Computed values

According to PBEsol ΔSCF on r²SCAN+rVV10 geometries, a Cl atom (bonded to Hf, and to Zn of the surface) of intact adsorbed HfCl4 on fluorinated ZnO(10-10) surface of wurtzite, 11.9 F per nm² (adsorbed at a surface density of 0.75 × 10¹⁴ per cm²) (remark: its lab check passed, but had no case like this; the surface is metastable, as it has a lower form; at best metastable, as a reacted form is lower; a bond of the surface opens) has a Cl 2p3/2 BE (vs. E_vac of the adsorbate-free surface, one-point calibration to experiment) of 205.69 eV.

At the HSE06 on r²SCAN+rVV10 geometries level, layered hexagonal (held flat) AlN with Fe on 4.17% of the cation sites (stress-free, one quasi-random Al46Fe2N48 cell) (remark: not checked against measurements) shows a valence-band maximum relative to that of the wurtzite phase, aligned at the anions of 0.93 eV and a LUMO level relative to the wurtzite phase's LUMO, aligned at the anions of -0.17 eV.

According to PBEsol (partly with r²SCAN force constants) + T-matrix and Boltzmann transport, a Li_C center in 3C-silicon carbide (charge state +1, 2 unpaired electrons, off-site Li resembling a vacancy-interstitial pair, free-carrier scattering neglected) (remark: the same calculation in r2SCAN missed its lab check on dopants that give free carriers; the defect's scattering is probably a little low; leaves out scattering by the defect's spin or reorientation; may not be converged in the phonon mesh; rough, as it's largely extrapolated to long waves; from a small supercell, whose images affect the defect strongly; rough, as an atom is too loosely held to be harmonic; sensitive to a small gap between the defect's levels) has a κL at room temperature with 1 × 10²¹ defects/cm³ of 13.8 W/(m K).

According to r²SCAN ΔSCF on r²SCAN+rVV10 geometries, a C atom (in C8H19N2Ta; bonded to 3 H and C; one of 5 alike) of the adsorbed product of the step O-H* + O-Ta(NtBu)(NEt2)2* → (O)2Ta(NtBu)(NEt2)* + HNEt2 (earlier: Ta(NtBu)(NEt2)3 binds at O-H and loses NEt2 as HNEt2) on amorphous InGaZnO4 with 6.9 OH per nm² (coverage 0.86 per nm²) (remark: its lab check passed, but had no case like this; one small patch, and a learned potential made the glass; the surface is metastable, as it has a lower form; the product may have lower forms) has a C 1s BE (vs. E_vac of the adsorbate-free surface, one-point calibration to experiment) of 288.87 eV.

At the rev-vdW-DF2 level, an ordered monolayer of the alcohol C8H18O (R-OH → RO* + ½ H2, R = octyl) on bare Ag(111) (remark: this kind of calculation missed its lab check) shows an energetically most favorable coverage on a per-molecule basis (out of 3.97, 4.63 and 5.56) of 4.63 molecules/nm².

According to HSE06 ΔSCF on r²SCAN+rVV10 geometries, a Ru atom (in O4Ru; bonded to 4 O) of reacted RuO4 (inserted into a surface Si-Si bond) on bare Si(100), with buckled dimers (p(2×2)) (coverage 0.85 per nm²) (remark: its lab check passed, but had no case like this; its calibration, in a metal, may not carry over; other products may be lower; less sure, as electrons probably drifted into a level that the hole pulls down; about the mean of a spin-split line; less sure for a transition metal in a compound) has a Ru 3d5/2 BE (vs. E_vac of the adsorbate-free surface, one-point calibration to experiment) of 286.15 eV.

At the rev-vdW-DF2//r²SCAN+rVV10 level, the etch step *AlF + HF(g) → *AlF-F + H (on 1 N) (HF splitting its H-F bond) on AlN(0001) slab at 75 % F coverage, counted per top-layer Al (at a site with one Al that starts bonded to F at 1.67, N at 1.91, N at 1.93 and N at 1.93 Å, 1.00 nm² cell) (remark: not checked against measurements; a higher saddle may lie on the way; the polar slab has an unscreened field; the saddle covers only a later part of the step; the saddle covers only part of the step) shows an activation energy of the reverse reaction of 0.67 eV.

According to r2SCAN meta-GGA, a Ga atom (bonded to 4 O; 3.22 Å from the defect) at an O vacancy holding one H (charge +1; as H on metal; the missing O was bonded to 1 Ga and 2 Zn; nearest metals Zn at 1.6 Å, Zn at 1.9 Å, Ga at 2.8 Å, Ga at 3.2 Å and Ga at 3.4 Å) in non-crystalline Ga-Zn oxide of metal composition Ga:Zn = 1:1 (remark: not checked against measurements; a learned potential made the glass; includes a lasting rearrangement of the glass; without the cell's charged background, about 0.2 eV higher per unit of positive charge; with the core hole its sign may differ) has an initial-state ΔBE(Ga 1s) vs. the Ga mean in the defect-free film of 0.11 eV and a Ga 1s binding energy shift in the initial-state approximation, relative to the same atom without the defect of 0.02 eV.

At the LAK + Landauer transport level, W substituting for Cu at the Σ5 (310)[001] symmetric tilt grain boundary in θ-CuAl2 (2.2 solute atoms/nm²) (remark: the same calculation in r2SCAN missed its lab check on pure metals' clean boundaries; may include another fault beside the boundary; the solute changed the boundary's structure; may not be converged) shows an additional specific resistance due to the solute of 0.704 fΩ m², an area-normalized resistance of 1.23 fΩ m², a mean electron reflection probability of 52.7 % and an area-normalized Landauer conductance of 0.4291 ×10¹⁵ S/m².

According to ωB97M-V/C-PCM//B3LYP-D4, the Ge-H bond cleavage of cluster GeH2(SiH3)-H (SiGe model) by OH⁻(aq) with N(CH3)4⁺(aq) (3 more waters included explicitly, 1 mol dm⁻³ etchant with its components already associated, proceeds directly with no adduct) (remark: this method missed its lab check; the change with temperature is unreliable; rough, as its top isn't a saddle; ωB97M-V's barriers for Ge and SiGe are far above those from measured etch rates) has a lg(k/s⁻¹) per bond from Eyring theory at 80 °C and c(preassociated etchant) = 1 mol/L of -7.1.

According to DFT (PBEsol), polar o-ZrO2 co-doped on the cation sublattice with Sc (12.5%) and W (6.25%) (zero external stress, one special quasi-random Zr26Sc4W2O64 cell, domain-wall-free switching with interchange of the spacer and polar layers) (remark: not checked against measurements; another path to the same state is lower) has an activation barrier for ferroelectric switching of 66.7 meV per formula unit.

According to TASK, B at the Si site with added H near the interface of a HfO2/SiO2 bilayer on Si0.75Ge0.25(001) strained to match Si (7.3 Å into Si0.75Ge0.25 from interface 1 (top (001) face of Si0.75Ge0.25, in contact with SiO2)) (remark: one site in one model; shallow levels aren't counted) has a stable charge state q for EF anywhere in the Si0.75Ge0.25 band gap of 0.00 e.

According to G0W0@ωB97X-D3(BJ)//ωB97X-D3(BJ), gaseous 4-ClC6H4NH2 (name: 4-chloroaniline) has a BE of occupied level 1 (levels counted from the highest, degeneracies grouped) of 8.0 eV, a BE of occupied level 2 (levels counted from the highest, degeneracies grouped) of 9.5 eV, a BE of occupied level 3 (levels counted from the highest, degeneracies grouped) of 10.8 eV, a BE of occupied level 4 (levels counted from the highest, degeneracies grouped) of 11.3 eV, a BE of occupied level 5 (levels counted from the highest, degeneracies grouped) of 12.6 eV and a BE of occupied level 6 (levels counted from the highest, degeneracies grouped) of 12.6 eV.

At the r2SCAN meta-GGA level, a Ga atom (bonded to 4 O; 2.83 Å from the defect) at interstitial H (charge +1; as a hydroxyl; nearest metals In at 2.5 Å, In at 2.6 Å, In at 2.6 Å, In at 2.7 Å and Ga at 2.8 Å) in amorphous 4:1:1 indium-gallium-zinc oxide (remark: such values missed their lab check; a learned potential made the glass) shows a gallium-71 quadrupolar coupling C_Q of -7.4 MHz and an asymmetry parameter of the nuclear quadrupole interaction of 0.49.

According to r²SCAN+rVV10, Mn on B's site in free-standing monolayer h-BN (remark: depends on the cell's size; a lower bound, as the guest's own compounds aren't counted; not checked against measurements) has a neutral defect formation energy under B-rich conditions, with μ_Mn referenced to α-Mn of 5.25 eV and a neutral defect formation energy under N-rich conditions, with μ_Mn referenced to α-Mn of 2.56 eV.

At the r²SCAN+rVV10 level, an M-phase (P21/c) HfO2 (111) film with 5 layers of metal ions and vacuum on both sides (HCl adsorbed on both faces, 3 per 49 Å² on each) (remark: not checked against measurements; sensitive to the arrangement of H; the k-mesh can miss a band edge) shows a two-surface average ionization energy (IE) of 7.99 eV and an electron affinity χ (two-surface average) of 4.31 eV.

According to ωB97X-D3(BJ), an intermediate species in the vapor-phase ligand exchange of MoO2Cl2 with BBr3 producing MoO2BrCl and BBr2Cl (singlet state, old and new bonds both present) has an entropy change from the isolated reactants at 298 K and 1 bar of -164.9 J/(mol K) and a net Hirshfeld charge on the first reactant moiety of 0.10 e.

According to transition-state theory on RPBE with PBEsol's prefactor, a single Mn adatom on Hf(0001) (remark: the same calculation in r2SCAN+rVV10 missed its lab check on barriers; the adatom is metastable, as it's lower once it enters or rearranges the surface; the slab's magnetism may be an artefact) has a single-path hopping rate in the most favorable direction at 25 °C of 7.9e+10 s⁻¹.

According to PBEsol on HSE06 geometries, a nearest-neighbor Ge_Ga–V_N pair in hexagonal gallium nitride (charge +1, spin 1/2, about C3v symmetry, nucleus: Ga with 4 N at 1.94 to 1.97 Å, 3.18 Å from the atom with the most spin, mean of 6 alike) (remark: the isotropic part lacks core polarization) has an A_iso(⁶⁹Ga) of -8.30 MHz and a b(⁶⁹Ga) (axial hf term, A∥ = a + 2b) of -0.34 MHz.

According to HSE06 on r²SCAN geometries, a Zn atom (bonded to 4 O at 1.92 to 2.13 Å) in non-crystalline Ga-Zn oxide of metal composition Ga:Zn = 5:1 (undefected host, quenched structure no. 6) (remark: such values missed their lab check; a learned potential made the glass) has a ⁶⁷Zn quadrupole coupling constant (C_Q) of 23.9 MHz.

At the r²SCAN+rVV10//rev-vdW-DF2 level, Cu(P(CH3)3)(acac) adsorbed on Al/Cu-terminated η2-CuAl(001) (axes b < c < a) (acac: acetylacetonate) (remark: the same calculation in rev-vdW-DF2 missed its lab check on binding energies) shows a G_ads (harmonic), 10 Pa, 200 °C of -2.15 eV, a G_ads (harmonic), 10 Pa, 300 °C of -1.85 eV and a G_ads (harmonic), 10 Pa, 400 °C of -1.55 eV.

At the r²SCAN ΔSCF on HSE06 geometries level, a Zr atom (bonded to 2 F at 2.04 to 2.15 Å and 5 O at 2.04 to 2.16 Å; bonded to the added F; 1.6 Å into the orthorhombic Hf0.5Zr0.5O2 from the interface) at an O vacancy with added 2 F (charge 0; 0.7 Å into the orthorhombic Hf0.5Zr0.5O2 from the interface) in a stack of orthorhombic Hf0.5Zr0.5O2(100) on amorphous SiO2 (remark: atoms' shifts narrowly missed their lab check; one small model of the interface; the alloy is an ordered stand-in) shows a zirconium 3d binding-energy shift relative to the mean line inside defect-free orthorhombic Hf0.5Zr0.5O2 of 0.26 eV.

According to r2SCAN meta-GGA, Mn migration by the vacancy mechanism in RuSi (space group Pm-3m) (on Ru's site, paired with a vacancy of Ru) (remark: not checked against measurements; an upper bound; sensitive to the numerical settings; activation energies built on it missed their lab check) has a migration barrier in all three dimensions of 3.86 eV and a highest transition-state energy among the impurity hops, referenced to the ground-state impurity–vacancy complex of 3.59 eV.

According to r²SCAN+rVV10, Gd:HfO2 in the antipolar Pbca phase, 12.5 cation% Gd, with compensating V_O on 3.12% of O sites (on a (111) polar-phase template at +2% epitaxial strain, in its own energetically favored orientation, one Hf28Gd4O62 quasirandom configuration) (remark: not checked against measurements) has a ΔE relative to the polar Pca2_1 film of -11.9 meV per formula unit.